According to DFT-r2SCAN, a Ga atom (bonded to 4 O at 1.84 to 1.87 Å) in a-InGaZnO4 (cooling rate 3 K/ps) (sample 3, generated by quenching, no defect introduced) (remark: such values missed their lab check; a learned potential made the glass; the sign means little, as η is near 1) has a quadrupole coupling C_Q of ⁷¹Ga of -14.6 MHz and a field-gradient asymmetry η of 0.90.